## low-density amorphous InGaZnO₄ (4.75 g/cm³), O atom (bonded to 2 In and 2 Zn; 3.66 Å from the defect) at an O vacancy with one H 3.0 Å away (charge -1; as H on metal; the missing O was bonded to 2 In and 1 Zn; the metals nearest to the vacant site are In at 1.4 Å, In at 2.4 Å, Zn at 2.6 Å, Ga at 3.1 Å and In at 3.7 Å)
HSE06 on r2SCAN geometries results
remark: such values missed their lab check; a learned potential made the glass; metals trap two of the electrons, and in HSE06 such forms are almost never as stable as charge +1
NQCC C_Q for ¹⁷O: 2.51 MHz

## SiO₂ on strained Si₀.₇₅Ge₀.₂₅(110), lattice-matched in-plane to Si, Si dangling bond (backed by three Si, a centre of the Pb family) near the interface, 0.7 Å into the Si0.75Ge0.25 from interface 2, total charge 0, reaction: Si-H + H2O → Si-OH + H2
HISS + transition-state theory with a kT/h prefactor results
remark: one path at one site in one model; the bonds that change differ from those named; the reactants have a lower arrangement; not checked against measurements
log10(kf/s⁻¹) with zero-point energy correction at 125 °C: -4.2
log10(kf/s⁻¹) with zero-point energy correction at 400 °C: 3.0

## α-quartz SiO2(10-10) with 7.6 vicinal silanols per nm², reaction O-H* + InMe3 → O-InMe2* + CH4 (first ligand exchange), 1.31 nm² cell
r2SCAN+rVV10 results
ZPE(TS) − ZPE(adsorbed state): -0.10 eV
zero-point energy correction to the transition-state energy relative to the separated reactants: -0.05 eV
ΔE_ZPE of adsorption, prior to reaction: 0.05 eV
ZPE correction to the reaction energy, separated reactants → separated products: 0.03 eV

## TiN(001)/amorphous SiO₂/TiN(001) with an excess of 1.7 O atoms nm⁻², O atom (bonded to 2 Si at 1.64 to 1.76 Å and 1 Ti at 2.17 Å; 3.0 Å from the defect's centre; 2.1 Å into the amorphous SiO2 from the electrode's outer plane) at H on O's site (2.0 Å into the amorphous SiO2 from the electrode's outer plane) in a stack
DFT-r2SCAN results
remark: one small model of the interface
ground-state net Bader charge on the oxygen atom: -1.67 e
electron gain Δn at the core-hole site (bands within ~1 eV of EF): 0.00

## H-covered GaP(001)-2×2, reaction GaCl3(g) + H* → GaCl2* + HCl(g) (exchange with a surface group; the molecule's Cl atom bonds to the surface group's H atom, and the rest of the molecule stays on the surface) at a surface P atom, one H on each dimer, 1.18 nm² cell
HSE06-D3(BJ)//r2SCAN+rVV10 results
remark: not checked against measurements; no saddle was found
intrinsic activation energy (adsorbed state to transition state): 2.17 eV

## pristine copper (100) substrate, surface Cu atom (bonded to 8 Cu, and to N of the adsorbate; 0.1 Å above the adsorbate-free surface's top heavy atom; one of 4 alike) beside the adsorbed product of the step N2H4 → NH2* + NH2* (N2H4 dissociates at its N-N bond), coverage 0.99 per nm²
r2SCAN on r2SCAN+rVV10 geometries results
remark: the product may have lower forms
net Bader charge of the copper atom in the ground state: 0.22 e
Cu Bader charge (core-hole state, incl. hole charge): 0.71 e

## the reaction Al(CH3CH(CH2)CH3)2(Cp)* → Al(CH3CH(CH2)CH3)2* + (Cp)* on Al/Ru-terminated RuAl(110)
harmonic transition-state theory on r2SCAN+rVV10//rev-vdW-DF2 results
remark: the same calculation in rev-vdW-DF2 missed its lab check on barriers; an adsorbate's ring lies on the surface, and has nearly left its metal; the slab's lower magnetic state isn't used
log10 of the rate constant of the forward reaction in s⁻¹ at 200 °C: 8.9
log10 of the rate constant of the forward reaction in s⁻¹ at 300 °C: 9.8
log10 of the rate constant of the forward reaction in s⁻¹ at 400 °C: 10.5

## zinc selenide in #216, V_Zn at the Zn core of the 30° Shockley partial dislocation, Burgers vector 1/6⟨112⟩, line along ⟨110⟩, glide plane (111), core structure: glide set, unreconstructed, one defect per 16.0 Å of line
DFT-r2SCAN results
remark: this method missed its lab check in Si; includes the potential of a charged line, which depends on the cell
segregation energy to the dislocation with EF at VBM + 0.57 eV, sign chosen so that positive means attraction: 1.72 eV
segregation energy to the dislocation with EF at VBM + 1.56 eV, sign chosen so that positive means attraction: 1.72 eV